First-principles data

compound, space group, theory, bulk modulus B [GPa]
NiAgYB2C, I-4m2, DFT-PBEsol, 171
InNaS2, P-3m1, PET-OMat-S (machine-learned potential), 44
NaK5O2Po, P4/mmm, DFT-PBEsol, 20
ordered LaAl0.5In1.5Te3, Cm, DFT-PBEsol, 32
GaAlNAs, Pmn21, PET-OMAD-S (machine-learned potential), 107
TlNaS, P3m1, DFT-HSE06, 10
CuAuCa4, I422, PET-MAD-S 1.6 (machine-learned potential), 34
La3CaAu, Pm-3m, DFT-PBEsol, 39